DFT results

According to optB88-vdW, rock-salt AgF (ε_[001] = +2.4%, uniaxial) has a strain-induced change in total energy of 1.002 meV atom⁻¹ and a longitudinal stress in uniaxial tension (+) or compression (−) of 0.949 GPa. According to SevenNet-0 (machine-learned potential), Al2InScO6 in R3, rhombohedral (-1% (10-10) biaxial strain) has a strain-induced change in total energy of 1.851 meV atom⁻¹ and a mean in-plane stress σ∥ (positive = tensile) of -2.904 GPa. At the rev-vdW-DF2 level, SnCa3I8 in P3m1, trigonal (-0.5% (0001) biaxial strain) shows a strain-induced change in total energy of 0.222 meV atom⁻¹ and a mean in-plane stress σ∥ (positive = tensile) of -0.168 GPa. At the PBEsol level, ilmenite BiAgO3 (-0.8% (0001) biaxial strain) shows a strain-induced change in total energy of 0.983 meV atom⁻¹ and a mean in-plane stress σ∥ (positive = tensile) of -1.349 GPa. According to PET-OMat-S (machine-learned potential), 6H-ZnS (-1.5% (0001) biaxial strain) has a strain-induced change in total energy of 4.313 meV atom⁻¹ and a mean in-plane stress σ∥ (positive = tensile) of -2.290 GPa. At the PET-OMAD-S (machine-learned potential) level, Ti2LaKO6 in Amm2, orthorhombic (-0.5% (001) biaxial strain) shows a strain-induced change in total energy of 0.657 meV atom⁻¹ and a mean in-plane stress σ∥ (positive = tensile) of -1.735 GPa. At the PET-OMat-S (machine-learned potential) level, orthorhombic PbCl2 ((001)-plane biaxial strain: +4.5%, cell clamped out of plane) shows a strain-induced change in total energy of 16.45 meV atom⁻¹ and a mean in-plane stress σ∥ (positive = tensile) of 1.837 GPa. According to r2SCAN+D3(BJ), WSeTe in P-3m1, trigonal (+2% (0001) biaxial strain) has a strain-induced change in total energy of 10.59 meV atom⁻¹ and a mean in-plane stress σ∥ (positive = tensile) of 3.646 GPa. According to SevenNet-l3i5 (machine-learned potential), Nb5TaAs2P4 in Imm2, orthorhombic ((001)-plane biaxial strain: +1%, cell clamped out of plane) has a strain-induced change in total energy of 4.877 meV atom⁻¹ and a mean in-plane stress σ∥ (positive = tensile) of 4.562 GPa. According to PBEsol, LuYO3 in P6_3/mmc, hexagonal (-3.6% [0001] uniaxial strain, lateral dimensions fixed) has a strain-induced change in total energy of 13.67 meV atom⁻¹ and a longitudinal stress in uniaxial tension (+) or compression (−) of -8.220 GPa. According to rev-vdW-DF2, Mg3GeO4 in Cm, monoclinic (-3% (010) biaxial strain) has a strain-induced change in total energy of 13.10 meV atom⁻¹ and a mean in-plane stress σ∥ (positive = tensile) of -6.759 GPa. At the PBE level, a 2D slab of TiCdCl6 (strained +2.4% along both in-plane axes) shows a strain-induced change in total energy of 4.184 meV atom⁻¹ and an average in-plane stress (tensile positive) of 0.586 N/m.